strained cells' stresses (r2SCAN) predicts that CdZnAs2P2 (space group No. 20) (temperature: 600, bands: hse06, carriers: electrons, doping: 19) has a longitudinal elastic constant cl (input to AMSET) of 94 GPa. strained cells' stresses (r2SCAN+rVV10) gives InAlP2 (space group No. 122) (temperature: 300, bands: hse06, carriers: holes, doping: 19) a longitudinal elastic constant cl (input to AMSET) of 137 GPa.